Simulation summary

We ran r²SCAN on an interstitial hydrogen atom in N43 Zr32 (C2/m, monoclinic) and found that its binding energy of one added H atom is 1.43 eV, its volume that one added H atom takes up is 3.1 Å³ and its change of the cell's net moment with one H atom added is 0.00 μB.